Calculated properties

Compound & Space group & Case & Theory & Remark & Result \\
\hline
rutile SnO$_{2}$ & - & cadmium dopant on a tin site & hybrid DFT (HSE06) & further charges may be stable & zero-phonon energy for electron capture at a centre of charge -1 1.53 eV; Franck-Condon shift d$_{FC}$ for capture of an electron by a center of charge -1 0.62 eV; average phonon energy for electron capture in charge state -1 69 meV; lower limit on the Huang–Rhys factor for electron capture by a center of charge -1 9.0; configuration-coordinate crossing-point barrier for electron capture by the -1 charge state 0.33 eV; peak emission energy E$_{em}$ for electron capture at charge -1 (if radiative) 0.90 eV \\
Ge$_{4}$Se$_{3}$S & P-1 & tantalum dopant on a germanium site, site 2i at 0.24 0.62 0.62 & hybrid DFT (HSE06) & - & ZPL position for hole capture by a center of charge 0 0.75 eV; lattice reorganization energy λ (h⁺ capture, initial q = 0) 0.23 eV; average vibrational quantum for hole capture by a center of charge 0 17 meV; classical barrier for nonradiative hole capture in charge state 0 0.29 eV; PL peak position for radiative hole capture by the 0 charge state 0.52 eV; luminescence band width at room temperature for capture of a hole by the defect with charge 0 0.26 eV \\